1. SnZrPt2 (space group Fm-3m): Meep, on r²SCAN extinction ratio of the wire-grid polariser at a wavelength of 365 nm 32.2 dB, WGP transmittance at 365 nm 64 %
2. Sn2IrY2 (space group C2/m): Meep, on r²SCAN extinction ratio of the wire-grid polariser at a wavelength of 365 nm 26.3 dB, WGP transmittance at 365 nm 65 %
3. Ni2Sr3O5 (space group Immm): Meep, on r²SCAN+U with the gap of HSE06 extinction ratio of the wire-grid polariser at a wavelength of 365 nm 3.4 dB, WGP transmittance at 365 nm 89 %
4. BiBaSb (space group P21/m): Meep, on r²SCAN extinction ratio of the wire-grid polariser at a wavelength of 365 nm 25.6 dB, WGP transmittance at 365 nm 65 %
5. IrBa6O2 (space group C2/m), gap: HSE06, wavelength: 365, period: 100, width: 30, height: 150: Meep, on r²SCAN extinction ratio of the wire-grid polariser at a wavelength of 365 nm 14.4 dB, WGP transmittance at 365 nm 63 %
6. PbSc (space group P4/mmm): Meep, on r²SCAN extinction ratio of the wire-grid polariser at a wavelength of 365 nm 29.1 dB, WGP transmittance at 365 nm 66 %
7. Ni5Fe7 (space group Cmmm): Meep, on r²SCAN extinction ratio of the wire-grid polariser at a wavelength of 365 nm 29.1 dB, WGP transmittance at 365 nm 68 %
8. SnCu2Te2Se (space group Imm2): Meep, on r²SCAN+rVV10 extinction ratio of the wire-grid polariser at a wavelength of 365 nm 22.0 dB, WGP transmittance at 365 nm 68 %
9. TaTe5 (space group Cmcm): Meep, on r²SCAN extinction ratio of the wire-grid polariser at a wavelength of 365 nm 25.2 dB, WGP transmittance at 365 nm 65 %
10. TaTiSe (space group P4/nmm): Meep, on r²SCAN extinction ratio of the wire-grid polariser at a wavelength of 365 nm 29.0 dB, WGP transmittance at 365 nm 65 %
11. V4O7F5 (space group P1): Meep, on r²SCAN+U with the gap of HSE06 extinction ratio of the wire-grid polariser at a wavelength of 365 nm 4.5 dB, WGP transmittance at 365 nm 83 %
12. CrGaSe3 (space group Pnma): Meep, on r²SCAN with the gap of HSE06 extinction ratio of the wire-grid polariser at a wavelength of 365 nm 16.4 dB, WGP transmittance at 365 nm 73 %